DFT results

compound; space group; theory; computed band gap [eV]
bismuth orthoborate; Ama2; hybrid DFT (HSE06); 4.0